Calculated properties

According to r²SCAN, CsCl-type nickel beryllide has a density ρ of 6.48 g/cm3, a decomposition energy (negative if stable) of -81 meV atom⁻¹, a cohesive energy per atom of 4.69 eV per atom and a Fermi-level density of states of 0.53 per eV per atom. In the lab, NiBe (Pm-3m) shows a density of 6.25 g/cm³ (B2).
According to r²SCAN, TiAg7Cd3Al3B4 (space group P3m1) has a density ρ of 7.88 g/cm3, a decomposition energy (negative if stable) of 71 meV atom⁻¹, a cohesive energy per atom of 3.70 eV per atom and a Fermi-level density of states of 0.28 per eV per atom.
At the r2SCAN+rVV10 level, K3TaSeS3 (space group R3c) shows a density ρ of 3.34 g/cm3 and a cohesive energy per atom of 4.31 eV per atom.
According to r2SCAN+rVV10, SbS2 (space group Fd-3m) has a density ρ of 4.38 g/cm3, a decomposition energy (negative if stable) of 111 meV atom⁻¹, a cohesive energy per atom of 3.14 eV per atom and a Fermi-level density of states of 0.51 per eV per atom.